{"compound": "Pb8Se5S", "space_group": "C2/m", "method": "HISS", "remark": "doubtful: it includes the strain energy of another functional's geometry", "Pb4S3–Pb4Se3 mixing energy (R-3m endmembers as reference) [meV/atom]": 0.113}
{"compound": "Pb8Se3S3", "space_group": "C2/m", "method": "HSE06", "remark": "doubtful: the cell and its end members may not have kept one structure", "Pb4S3–Pb4Se3 mixing energy (R-3m endmembers as reference) [meV/atom]": 3.793}